Compound; Space group; System; Functional; Remark; Result
clean W(110); -; "surface W atom (bonded to H and 10 W, and to Si of the adsorbate; level with the adsorbate-free surface's top heavy atom; one of 3 alike) beside the adsorbed product of the step SiH4 → SiH3* + H*, adsorbed at an areal density of 0.88/nm²"; r²SCAN ΔSCF on r²SCAN+rVV10 geometries; "its lab check passed, but had no case like this; the product may have lower forms"; "BE(W 4f7/2) relative to the Fermi edge with single-line experimental calibration 31.10 eV; W 4f7/2 core-level shift with respect to the substrate line -0.29 eV; initial-state contribution to the W 4f7/2 core-level shift relative to the substrate peak -0.18 eV; final-state contribution to the W 4f7/2 core-level shift relative to the substrate peak -0.11 eV"
N adatom layer on the (111) face of nickel; -; surface cell area 0.85 nm²; optB88-vdW//rev-vdW-DF2; "not checked against measurements; at best metastable in rev-vdW-DF2; lies above a mixture of thinner and denser layers in rev-vdW-DF2; may be far too high, as forms that rebuild the surface were set aside"; average formation energy per adsorbed species at 13.0 per square nanometre, relative to N2 in the gas phase 0.45 eV
initially bare bixbyite In2O3(111), after replacing 10.1 O per nm² by 2 F each; -; 1.78 nm² cell; r²SCAN+rVV10; a rebuilt layer, which a real surface needn't reach; "E_VBM − E_vac for the upper half of the slab -8.45 eV; vacuum-referenced CBM projected on the upper half of the slab -6.25 eV"
solid Cu4(hmds)2(C7H16N3)2 (C7H16N3 has SMILES CCN(CC)C(=[N-])N(C)C); -; molecular crystal, space group Pc, 2 formula units per primitive cell; r²SCAN+rVV10//rev-vdW-DF2; the same calculation in rev-vdW-DF2 missed its lab check on differences between like compounds; "ΔE_sub (static, no vibrations) 198.1 kJ mol⁻¹; subl. enthalpy (298 K, ΔE_static − 2RT approximation) 193.2 kJ mol⁻¹"
wurtzite GaN; P63mc; Si on N's site, net spin 1 μB at charge +2 and 2 μB at charge +1, in a metastable form at charge +1; HISS; "it has rearranged away from the named sites; one charge is never the lowest (negative U); the same atoms are lower as another defect; from an extrapolated curve; such barriers missed their lab check, and real ones can be far lower"; classical barrier to electron trapping by the defect in charge state +2, from configuration-coordinate curves 0.01 eV
H-transfer step from adsorbed CH3C(CH3)C(CH3)CH3 to the Ru(10-15) surface, CH3C(CH3)C(CH3)CH3* → CH3C(CH2)C(CH3)CH3* + H*; -; -; harmonic transition-state theory on optB88-vdW//rev-vdW-DF2; the same calculation in rev-vdW-DF2 missed its lab check on barriers; "log10(k1/s⁻¹), forward step, T = 200 °C 11.1; log10(k1/s⁻¹), forward step, T = 300 °C 11.4; log10(k1/s⁻¹), forward step, T = 400 °C 11.7; 300 °C reverse rate constant per site at unit coverages, log10(k/s⁻¹) 6.5; base-10 logarithm of the reactive sticking coefficient at 300 °C 0.0"
amorphous HfO2 with 6.7 OH per nm²; -; "band of the bend of OH bonded to two Hf (the 2nd highest in wavenumber of 5 such; 2 modes per cell), 1.2 nm² cell"; r²SCAN+rVV10; "such values missed their lab check in r2SCAN+rVV10; one small patch, and a learned potential made the glass"; "harmonic wavenumber of the lowest mode in the band 926 1/cm; position of the band's highest-lying mode in the harmonic approximation 956 1/cm; ν̃_harm (E ⊥ surface) 927 1/cm; harmonic wavenumber for an electric field parallel to the surface 935 1/cm"
gas-phase ion-pair formation e⁻ + GaH(NMe3) → GaH⁻ + NMe3⁺ + e⁻; -; -; r²SCAN-D4//ωB97X-D3(BJ); not checked against measurements; 0 K thermochemical limit for the reaction 7.83 eV